First-principles data

formula	system	functional	remark	result
TaN(101̄0) (P6̄m2)/hexagonal MoTe₂(0001)	-	r2SCAN+rVV10 with HSE06 band edges	this method failed a lab check: a barrier's change between two metals on one substrate	Schottky barrier to the conduction band 0.94 eV; Schottky barrier to the valence band 0.26 eV
Fe₅Si₃/Si(100) stack	-	r2SCAN with HSE06 band edges	-	Schottky barrier to the conduction band 0.55 eV; Schottky barrier to the valence band 0.57 eV
Ni₃Si/Si(100) stack, with As segregation	-	r2SCAN with HSE06 band edges	this method failed its lab check	Schottky barrier to the conduction band 0.38 eV; Schottky barrier to the valence band 0.74 eV
Nb(110) on HfO2(210) (polar orthorhombic hafnia structure)	-	r2SCAN+rVV10 with HSE06 band edges	-	Schottky barrier to the conduction band 1.81 eV
Ni₂Si/BeTe(001) stack	-	r2SCAN with HSE06 band edges	this method failed a lab check: a barrier's change between two contacts on one III–V crystal; this method failed a lab check: a barrier's change between two nitrides or other such compounds on Si or Ge	Schottky barrier to the conduction band 2.20 eV; Schottky barrier to the valence band 0.21 eV
NbGe₂/InAlAs₂(001) stack	-	r2SCAN with HSE06 band edges	this method failed a lab check: a barrier's change between two contacts on one III–V crystal; this method failed a lab check: a barrier's change between two nitrides or other such compounds on Si or Ge	Schottky barrier to the conduction band 0.47 eV; Schottky barrier to the valence band 0.89 eV
cubic NdHg(110)/orthorhombic BaCu₂Se₂(001)	-	r2SCAN+rVV10 with HSE06 band edges	this method failed a lab check: a barrier's change between two metals on one substrate; 4f levels left out	Schottky barrier to the conduction band 0.81 eV; Schottky barrier to the valence band 0.88 eV
Ti5Si3 on AlN(000-1)	-	r2SCAN with HSE06 band edges	this method failed its lab check	Schottky barrier to the conduction band 2.31 eV; Schottky barrier to the valence band 3.30 eV
La₂Ni₃/GaN(0001̄) stack	-	r2SCAN with HSE06 band edges	this method failed its lab check	Schottky barrier to the conduction band 0.78 eV; Schottky barrier to the valence band 2.37 eV
Pmmn Cu3Sn(001) on Cmce P(010)	-	r2SCAN+rVV10 with HSE06 band edges	this method failed a lab check: a barrier's change between two metals on one substrate	Schottky barrier to the conduction band 0.24 eV; Schottky barrier to the valence band 0.16 eV
cubic PdCu₃(110)/tetragonal Ag₂BaGeS₄(110)	-	r2SCAN+rVV10 with HSE06 band edges	this method failed a lab check: a barrier's change between two metals on one substrate	Schottky barrier to the conduction band 0.62 eV; Schottky barrier to the valence band 1.00 eV
CoP on ZnO(000-1)	-	r2SCAN with HSE06 band edges	this method failed its lab check	Schottky barrier to the conduction band -0.12 eV; Schottky barrier to the valence band 2.62 eV
tetragonal NbRu(111)/trigonal Pr₂O₂S(011̄1)	-	r2SCAN+rVV10 with HSE06 band edges	this method failed a lab check: a barrier's change between two metals on one substrate; 4f levels left out	Schottky barrier to the conduction band 1.02 eV; Schottky barrier to the valence band 2.85 eV
Nb₄N₅/InGaAs₂(001) stack	-	r2SCAN with HSE06 band edges	this method failed its lab check	Schottky barrier to the conduction band 0.03 eV; Schottky barrier to the valence band 0.49 eV
Tb on ZnSe(110)	-	r2SCAN with HSE06 band edges	this method failed a lab check: a barrier's change between two contacts on one III–V crystal; this method failed a lab check: a barrier's change between two nitrides or other such compounds on Si or Ge; 4f levels left out	Schottky barrier to the conduction band 0.23 eV; Schottky barrier to the valence band 2.06 eV
cubic Na(110)/tetragonal MgF₂(110)	-	r2SCAN+rVV10 with HSE06 band edges	this method failed a lab check: a barrier's change between two metals on one substrate	Schottky barrier to the conduction band 1.50 eV; Schottky barrier to the valence band 8.13 eV
PtTe₂/3C-SiC(100) stack	-	r2SCAN with HSE06 band edges	this method failed its lab check	Schottky barrier to the conduction band 0.28 eV; Schottky barrier to the valence band 1.94 eV
Ti₃Au/3C-SiC(100) stack	-	r2SCAN with HSE06 band edges	this method failed its lab check	Schottky barrier to the conduction band 0.49 eV; Schottky barrier to the valence band 1.73 eV
Pnma SrNbO3(100) on Fddd Ag2SeO4(011)	-	r2SCAN+rVV10 with HSE06 band edges	this method failed a lab check: a barrier's change between two metals on one substrate	Schottky barrier to the conduction band -0.17 eV; Schottky barrier to the valence band 2.21 eV
amorphous Si1O1.45N0.36 on monolayer WSe2	-	r2SCAN with hybrid band edges	a learned potential made the glass; this method failed its lab check	ΔE_c (insulator relative to the semiconductor) 2.027 eV; ΔE_v (barrier for holes) 3.606 eV
TiGa₃/3C-SiC(110) stack	-	r2SCAN with HSE06 band edges	this method failed its lab check	Schottky barrier to the conduction band 0.46 eV; Schottky barrier to the valence band 1.77 eV
Ni₂Si/Si(100) stack, with Li segregation	-	r2SCAN with HSE06 band edges	this method failed its lab check	Schottky barrier to the conduction band 0.49 eV; Schottky barrier to the valence band 0.62 eV
YZn on Si(111)	-	r2SCAN with HSE06 band edges	this method failed its lab check	Schottky barrier to the conduction band 0.22 eV; Schottky barrier to the valence band 0.90 eV
Sb(0001) on top of SrSnO₃(001)	-	r2SCAN+rVV10 with HSE06 band edges	-	Schottky barrier to the conduction band 0.30 eV
Cr₃Si/GaAs(110) stack	-	r2SCAN with HSE06 band edges	this method failed a lab check: a barrier's change between two contacts on one III–V crystal; this method failed a lab check: a barrier's change between two nitrides or other such compounds on Si or Ge	Schottky barrier to the conduction band 0.52 eV; Schottky barrier to the valence band 0.71 eV
V2Ga5 on AlGaN2(000-1)	-	r2SCAN with HSE06 band edges	this method failed its lab check	Schottky barrier to the conduction band 1.06 eV; Schottky barrier to the valence band 3.12 eV
TiAl on AlGaN2(0001)	-	r2SCAN with HSE06 band edges	this method failed its lab check	Schottky barrier to the conduction band 1.46 eV; Schottky barrier to the valence band 2.73 eV
WSi₂/Si(110) stack, with Pd segregation	-	r2SCAN with HSE06 band edges	this method failed its lab check	Schottky barrier to the conduction band 0.55 eV; Schottky barrier to the valence band 0.57 eV
amorphous Sr₀.₇Al₀.₃O₀.₈₄N₀.₂₁ on a 4H-SiC substrate	-	r2SCAN with hybrid band edges	a learned potential made the glass; this method failed a lab check: barrier for electrons	ΔE_c (insulator relative to the semiconductor) -0.643 eV
ErPt₂/Si(111) stack	-	r2SCAN with HSE06 band edges	this method failed its lab check; 4f levels left out	Schottky barrier to the conduction band 0.63 eV; Schottky barrier to the valence band 0.49 eV
gold contact on GaAs, Au(001)/GaAs(001), with tellurium on the arsenic site at the interface	1.56×10¹⁴ per cm²	HSE06 hybrid DFT	a lone dopant may differ; an idealized interface; the same calculation in r2SCAN failed its lab check on Si and Ge	Schottky barrier height for electrons 0.48 eV; Φ_Bp 0.87 eV
ML GaS supported on TiSe₂	-	r2SCAN+rVV10 with HSE06 band edges	this method failed a lab check: a barrier's change between two contacts, against spectra	Schottky barrier to the conduction band 1.845 eV; Schottky barrier to the valence band 1.43 eV